Computed values

1. copper, slab cut parallel to the (0001) plane, approximately 15 Å thick, with Pd on the outermost Cu sites: PBEsol electronic DOS in a window of about ±0.2 eV centered on the Fermi energy 0.384 states/eV per atom
2. Pt3Au (Pm-3m, cubic), (111)-oriented surface, t_film = 6.9 Å: PBEsol (remark: doubtful) electronic DOS in a window of about ±0.2 eV centered on the Fermi energy 1.396 states/eV per atom